Calculated properties

[DD-RSH-CAM] zinc blende ZnS, point defect Si_{i} (remark: this charge state isn't settled): closest silicon–sulfur distance, charge state 0 = 2.04 Å, closest silicon–sulfur distance, charge state -1 = 2.10 Å
[r2SCAN meta-GGA] cubic Sc2O3, H_{i}–Al_{Sc} center, defect charge +1, C1 point symmetry: H-O bond distance at the defect site = 0.991 Å, H···O distance from the defect H atom to the nearest acceptor it points toward = 1.747 Å, average distance between the defect Al atom and 2 neighboring O atoms = 1.915 Å, total spin magnetic moment = 0 μB
[r2SCAN+rVV10] glassy SiO_x at x = 1.75 (Si40O70 structural model), one HF molecule, at the transition state in the bottleneck of one simulation cell, centered 2.72 Å from the nearest atom of the unperturbed glass, shortest contact H···O 2.05 Å (remark: the glass is a bond-switching model): maximum guest harmonic frequency in the frozen-host approximation = 3970 cm^-1, ω_harm of the guest (2nd highest mode, fixed host) = 350 cm^-1, 3rd highest harmonic normal-mode frequency of the gas species with the glass network fixed = 170 cm^-1, ω_harm of the guest (4th highest mode, fixed host) = 80 cm^-1, ω_harm of the guest (5th highest mode, fixed host) = 70 cm^-1
[HSE06 hybrid DFT] an O vacancy with added F near the interface of SiO2 on Si(001) (model 3), 1.8 Å into the amorphous SiO2 from interface 1 (remark: one site in one model; shallow levels aren't counted; its depth differs with its charge): q(E_F = E_VBM), Si = 1 e, equilibrium charge state at E_F = E_C in Si = -1 e